DFT results

Formula; Symmetry; Functional; Energy relative to the composition-weighted average of In5SnSb3Te and In5SnAs3Te in their P1 forms [meV atom⁻¹]
triclinic In5SnSb2AsTe; P1; PBEsol; 2.277
In5SnSbAs2Te; P1; PBEsol; 2.636